With r²SCAN+U, we obtain for PtNi2CuO5 (C2/m, no. 12) (remark: the magnetic order is undecided) a magnetic moment of 0.0 μB per atom.

Calculations on CoMo2As3 (Pnma, no. 62) with r²SCAN+rVV10 yield a magnetic moment of 0.0 μB per atom.

With r²SCANh, we obtain for anatase-type ZrO2 (I41/amd) a magnetic moment of 0.0 μB per atom.

Calculations on LuO (P-3m1, no. 164) with r2SCAN meta-GGA yield a magnetic moment of 0.0 μB per atom.

With r2SCAN meta-GGA, we obtain for In6Ba6Li6NHOF36 (P1, no. 1) a magnetic moment of 0.0 μB per atom.

With r2SCAN meta-GGA, we obtain for Hg2Pt (P4/mmm, no. 123) a magnetic moment of 0.0 μB per atom.

With r²SCAN+rVV10, we obtain for Ba7Ti6Si(BO3)14 (R-3c) a magnetic moment of 0.0 μB per atom.

With r²SCAN+rVV10, we obtain for SnRuSi2As5 (P4mm, no. 99) a magnetic moment of 0.0 μB per atom.

With r²SCAN+U, we obtain for Fe7(BF4)2F18 (P-1) a magnetic moment of 0.1 μB per atom.

With r2SCAN meta-GGA, we obtain for AlHfVO6 (Pnc2) a magnetic moment of 0.0 μB per atom.

Calculations on AlCdSrF7 (Pbca, no. 61) with r2SCAN meta-GGA yield a magnetic moment of 0.0 μB per atom.

Calculations on MoSnHfTe6 (Pm, no. 6) with r²SCAN+rVV10 yield a magnetic moment of 0.0 μB per atom.

Calculations on Th2Fe2In (Cmmm) with r2SCAN meta-GGA yield a magnetic moment of 0.0 μB per atom.

With r2SCAN meta-GGA, we obtain for Ta3AlN6 (P2_1/m, no. 11) a magnetic moment of 0.0 μB per atom.

With r2SCAN meta-GGA, we obtain for Ga5Ge2 (C2, no. 5) a magnetic moment of 0.0 μB per atom.

With r2SCAN meta-GGA, we obtain for MoZn4N4 (Pmn2_1, no. 31) a magnetic moment of 0.0 μB per atom.

Calculations on Ti3C (C2/m, no. 12) with r2SCAN meta-GGA yield a magnetic moment of 0.0 μB per atom.

Calculations on Al2ZnSiO6 (P2_1/c, no. 14) with r2SCAN meta-GGA yield a magnetic moment of 0.0 μB per atom.

Calculations on Sb2SiSe5 (Cmc21) with r²SCAN+rVV10 yield a magnetic moment of 0.0 μB per atom.

Calculations on HfNiTe4 (P2_1/m, no. 11) with r²SCAN+rVV10 yield a magnetic moment of 0.0 μB per atom.

Calculations on Ti4Ni2La3Ca5N12 (Amm2, no. 38) with r2SCAN meta-GGA (remark: the magnetic order is undecided) yield a magnetic moment of 0.0 μB per atom.

Calculations on SbSe3 (P2_1/m, no. 11) with r²SCAN+rVV10 yield a magnetic moment of 0.0 μB per atom.

Calculations on ScW4B (Cmcm) with r2SCAN meta-GGA yield a magnetic moment of 0.0 μB per atom.

Calculations on NaMn2FeO4 (Pmn21) with r²SCAN+U yield a magnetic moment of 0.6 μB per atom.

With r²SCAN+U, we obtain for Ni2Ba2O5 (R-3m, no. 166) a magnetic moment of 0.0 μB per atom.

Calculations on NbCoOs (Imma) with r2SCAN meta-GGA yield a magnetic moment of 0.6 μB per atom.

Calculations on V2Ti5N8 (I4/mmm, no. 139) with r2SCAN meta-GGA yield a magnetic moment of 0.0 μB per atom.

Calculations on GaCr2C (P6_3/mmc, no. 194) with r2SCAN meta-GGA yield a magnetic moment of 0.0 μB per atom.

Calculations on GaCo6Cr (Fm-3m, no. 225) with r2SCAN meta-GGA yield a magnetic moment of 0.7 μB per atom.

Calculations on TaSi (Cmme, no. 67) with r2SCAN meta-GGA yield a magnetic moment of 0.0 μB per atom.

Calculations on SnCo3Si (P-6m2, no. 187) with r2SCAN meta-GGA yield a magnetic moment of 0.0 μB per atom.

With r²SCAN+rVV10, we obtain for AlScPdTe5 (C2/m, no. 12) a magnetic moment of 0.0 μB per atom.